DFT results

Q: What does r2SCAN meta-GGA give for a complex of Ca on the Al site and Ge on the Al site in w-AlN?
A: The (+1/+2) CTL above the VBM is -0.32 eV, the (0/+1) CTL above the VBM is 0.20 eV and the (-2/0) CTL above the VBM is 4.52 eV.

Task: estimate the DD-RSH-CAM result for Nb on the Zr site in Ca2Zr3O8 (C2/m, no. 12) (site multiplicity 4, Wyckoff letter h, frac. coords 0 0.26 0.5).
Answer: (0/+1) CTL above the VBM 4.98 eV, (0/+1) CTL below the CBM 2.04 eV, (-1/0) CTL above the VBM 5.81 eV, (-1/0) CTL below the CBM 1.21 eV, (-2/-1) CTL above the VBM 6.56 eV and (-2/-1) CTL below the CBM 0.45 eV

Task: estimate the HSE06 hybrid DFT result for Li on Rb's site in RbLiHfS3 (Cmcm).
Answer: (0/+2) CTL above the VBM 0.07 eV and (0/+2) CTL below the CBM 2.44 eV

Q: What does r2SCAN meta-GGA give for a complex of Ca on the Ga site and Mn on the Ga site in wurtzite GaN (P6_3mc, no. 186)?
A: The (0/+1) CTL above the VBM is 0.79 eV, the (-1/0) CTL above the VBM is 1.28 eV and the (-2/-1) CTL above the VBM is 2.21 eV.